Computed values

The (110) surface of NiZn13 (space group C2/m) (12.0 Å film) was studied in BEEF-vdW, where its E<sub>vac</sub> − E<sub>F</sub> equals 4.6 eV.
Within BEEF-vdW, a neutral Li interstitial in Cd2HgZn3S6 (space group P3m1) (36-atom cell, from the pure elements) (remark: doubtful: it includes the strain energy of another functional's geometry) is found to have a formation energy E<sub>f</sub> of 0.0 eV.
Within DFT-HSE06, Ag substituting for Hg (next to 2 Se and 2 Te) in Cd3Hg2Se4Te (space group P1) (1 in 6) (remark: doubtful: it includes the strain energy of another functional's geometry) is found to have an energy of substitution of 1.0 eV.
Within PET-MAD-S 1.6+D3(BJ) (machine-learned potential), yttrium niobium iridium antimonide (YNbIr<sub>2</sub>Sb<sub>2</sub>) (space group Pmn2<sub>1</sub>, no. 31) is found to have a Hill-averaged shear modulus G<sub>H</sub> of 57.41 GPa, a VRH Young's modulus of 150.1 GPa, a ν<sub>H</sub> of 0.307, a v<sub>L</sub> (polycrystal) of 4.432 km/s, a polycrystalline transverse sound velocity of 2.339 km/s and a Debye temperature from elastic constants of 280.6 K.